formula, symmetry, theory, result, observed
YVO4, I41/amd, DFT-r2SCAN, density 4.24 g/cm^3; energy relative to competing phases -200 meV per atom; cohesive energy 6.65 eV atom⁻¹, density 4.22 g/cm³ (298 K)
Ba2BiCdO6, Fm-3m, r²SCAN+rVV10, magnetic moment per atom 0.00 Bohr magnetons per atom, -
RhVO4, Imma, r²SCAN+U, shear modulus 75 GPa; E 195 GPa, -
OTa6, "Fddd, no. 70", DFT-r2SCAN, compression modulus 230 GPa, -